Nd2W3O12 (C2/c); r2SCAN; hole mass 4° off [101]: 4.8 mₑ; hole effective mass along [010]: 5.3 mₑ; hole mass 19° off [10−1]: 13 mₑ
Li2CuHgF6 (P21/c); r2SCAN; hole effective mass at 3 degrees from the direction perpendicular to the ab plane: 14 mₑ
Ca3AgZn8 (R3m); r2SCAN; N_3d(EF) of Ca in states/(eV·Ca atom): 0.54; N_4d(EF) of Ag in states/(eV·Ag atom): 0.035; N_3d(EF) of Zn in states/(eV·Zn atom): 0.008
CaMgIn2 (P4/mmm); r2SCAN; wavelength of the reflectance dip: 510 nm; reflectance at the local minimum of the reflection spectrum: 53 %
Ti2Ni9Sb (P4/mmm); r2SCAN; mean atoms-in-molecules (AIM) basin volume for Ti: 8.9 Å3; mean atoms-in-molecules (AIM) basin volume for Ni: 12.0 Å3; mean atoms-in-molecules (AIM) basin volume for Sb: 16.1 Å3
Ba2Ca(BO3)2 (C2/m); r2SCAN; magnitude of CQ(Ca): 1.70 MHz; highest ν_NQR(Ca): 0.363 MHz; Vzz at the B nucleus: 2.66 ×10²¹ V/m²; (Vxx − Vyy)/Vzz at the B site: 0.04; magnitude of CQ(B): 2.61 MHz; highest ν_NQR(B): 1.31 MHz
MoBr3 (P63/mcm); r²SCAN+U+rVV10; shear modulus: 6.2 GPa; Young's modulus of elasticity: 16.2 GPa; ν: 0.31; density: 4.66 g cm⁻³; incompressibility K: 13.2 GPa; universal anisotropic index: 7.0; vs experiment: density = 4.89 g/cm³ (hexagonal, 298 K)
Tl2GeSe3 (P-1); r²SCAN+rVV10; shear modulus: 8.4 GPa; Young's modulus of elasticity: 22.3 GPa; ν: 0.33; density: 6.86 g cm⁻³; incompressibility K: 21.2 GPa; universal anisotropic index: 3.9; vs experiment: density = 6.81 g/cm³ (triclinic, X-ray density)